Simulation summary

Compound & System & Method & Remark & Quadrupole coupling C_Q of ¹⁷O [MHz] & Field-gradient asymmetry η \\
\hline
amorphous InGaZnO4 of low density (5.53 g/cm³) & O atom (of a hydroxyl; neighbours In at 2.13 Å (which has 4 O), In at 2.25 Å (6 O), In at 2.40 Å (6 O); H at 0.978 Å; 0.98 Å from the defect) at an O vacancy holding two H (charge +2; as one H on metal and a hydroxyl; the missing O was bonded to 2 In and 2 Zn; nearest metals In at 1.9 Å, In at 2.1 Å, Zn at 2.4 Å, Zn at 3.1 Å and Ga at 3.6 Å) & LAK on r²SCAN geometries & such values missed their lab check; a learned potential made the glass & -6.11 & 0.35 \\
amorphous InGaZnO_x (In/Ga/Zn molar ratio 10/1/1) & O atom (bonded to 2 In and 1 Ga; 3.21 Å from the defect) at interstitial H (charge +1; as a hydroxyl; nearest metals In at 2.6 Å, In at 2.7 Å, In at 2.8 Å, Ga at 3.0 Å and In at 3.2 Å) & r²SCAN & such values missed their lab check; a learned potential made the glass & 4.97 & 0.28 \\